Computed values

Compound; System; Functional; Remark; Result
methylated amorphous SiO₂ with 2.8 × 10¹⁴ Si-CH₃/cm² and 1.4 × 10¹⁴ OH/cm² (SiOCH model); "bis(ethylcyclopentadienyl)ruthenium adsorbed on a full inhibitor layer of bis(dimethylamino)dimethylsilane (bound by SiMe2(NMe2)2 + H* → SiC4H12N* + C2H7N; 0.7 per nm²), A = 1.45 nm² per cell"; transition-state theory on r2SCAN+rVV10; "not checked against measurements; one patch of a glass that a learned potential made; the slab may have a lower form; with estimated vibrations"; "Arrhenius activation energy of molecular desorption (250 °C) 0.65 eV; log10 of the prefactor of molecular desorption in s⁻¹ (250 °C) 18.2; log10 of the rate constant of molecular desorption in s⁻¹ (150 °C) 10.5; log10 of the rate constant of molecular desorption in s⁻¹ (250 °C) 12.0; log10 of the rate constant of molecular desorption in s⁻¹ (350 °C) 13.0"
bare Ta(110); MoCl5 adsorbed, 1.23 nm² cell; transition-state theory on rev-vdW-DF2//r2SCAN+rVV10; "this method missed its lab check on desorption; a lower, reacted state exists"; "Arrhenius activation energy of molecular desorption (250 °C) 7.66 eV; log10 of the rate constant of molecular desorption in s⁻¹ (150 °C) -72.3; log10 of the rate constant of molecular desorption in s⁻¹ (250 °C) -54.9; log10 of the rate constant of molecular desorption in s⁻¹ (350 °C) -43.1; log10 of the rate constant of molecular desorption in s⁻¹ (450 °C) -34.5"